First-principles data

bixbyite yttria, migration of the Sc_Y–Vac_Y pair, q = -3 / HSE06 / migration barrier (in all three dimensions) 2.60 eV / top of the highest hop in which the guest moves 2.60 eV
TiO2 in I41/amd, Hf migration by the interstitial mechanism, anatase, charge +4 / r²SCAN / migration barrier (in all three dimensions) 1.99 eV
tetragonal STO, migration of the Cl_O–Vac_O pair, q = +3 / RPA+ on HSE06's orbitals (remark: The guest and the vacancy have formal charges of one sign, so they may repel, and be kept together only by the definition; this method missed its lab check) / migration barrier (in all three dimensions) 0.61 eV
bixbyite indium(III) oxide, N_i migration, q = +3 / r²SCAN (remark: this method missed its lab check) / migration barrier (in all three dimensions) 0.92 eV
orthorhombic disilicon dinitride oxide, C_i migration, q = 0 / r²SCAN (remark: At the highest saddle the closed shell isn't the lowest electronic state; this method missed its lab check) / migration barrier (in all three dimensions) 3.58 eV
ordered crystalline IGZO, Si_i migration, q = +4 / r²SCAN (remark: In r2SCAN a form with the displaced host atom further from the guest, or the host further rearranged, lies up to 0.4 eV below the lowest compact form) / migration barrier (along [0 1 0]) 1.97 eV / upper bound on the migration barrier (within the (0 0 1) plane) 2.41 eV / upper bound on the migration barrier (in all three dimensions) 3.04 eV
GaN, Sn migration by the vacancy mechanism, wurtzite, on Ga's site, paired with a vacancy of Ga, charge -2 / RPA+ on r2SCAN's orbitals (remark: this method missed its lab check) / migration barrier (within the (0 0 1) plane) 2.44 eV
wurtzite beryllium oxide, Cu_i migration, q = 0, unpaired electrons: 1 / RPA+ on HSE06's orbitals (remark: The program warned of lost_moment; this method missed its lab check) / migration barrier (within the (0 0 1) plane) 0.74 eV
GaP, Ar migration by the interstitial mechanism, zinc-blende, charge 0 / RPA+ on r2SCAN's orbitals / migration barrier (in all three dimensions) 0.90 eV
zinc-blende gallium arsenide, Cl_i migration, q = +1 / RPA+ on r2SCAN's orbitals (remark: not checked against measurements) / migration barrier (in all three dimensions) 1.13 eV
rock-salt magnesium oxide, Ag_i migration, q = +1 / r²SCAN / migration barrier (in all three dimensions) 0.09 eV
corundum aluminum oxide, S_i migration, q = -2 / CCSD(T) embedded in RPA+ (remark: this method missed its lab check) / migration barrier (in all three dimensions) 2.39 eV
Ti in P63/mmc, Zn migration by the vacancy mechanism, hcp, on Ti's site, paired with a vacancy of Ti / r²SCAN / migration barrier (within the (0 0 1) plane) 0.85 eV / top of the highest hop in which the guest moves 0.85 eV / upper bound on the migration barrier (in all three dimensions) 1.07 eV / activation energy of diffusion 3.14 eV / vacancy formation energy 2.34 eV / solute-vacancy binding energy (positive if they attract) 0.06 eV
GaSb in F-43m, Cr migration by the interstitial mechanism, zinc-blende, charge +1, unpaired electrons: 5 / HSE06 / migration barrier (in all three dimensions) 0.42 eV
zinc-blende boron nitride, Ar_i migration, q = 0 / HSE06 (remark: this method missed its lab check) / migration barrier (in all three dimensions) 1.26 eV
monoclinic hafnia, H_i migration, q = -1 / HSE06 (remark: The r2SCAN search in the smaller supercell gave a path whose top lies 0.5 eV above this path's highest saddle in that same cell; this method missed its lab check) / migration barrier (within the (1 0 0) plane) 1.62 eV